Task: estimate the r2SCAN ΔSCF on HSE06 geometries result for a Si atom (bonded to 4 O at 1.60 to 1.63 Å; 3.0 Å from the defect's centre; 5.7 Å into the amorphous SiO2 from the interface) at a Si dangling bond (backed by three O) (charge 0; spin moment 1 μB; 3.3 Å into the amorphous SiO2 from the interface) in a stack of structural model 4 of SiO2 on (001)-oriented Si (remark: atoms' shifts narrowly missed their lab check; one small model of the interface; the mean of any spin-split line; the frozen core made Si's shifts 12% too large in test molecules; includes this model's interface dipole).
Answer: Si 2p binding energy minus its mean over interior atoms of the silicon without the defect 3.89 eV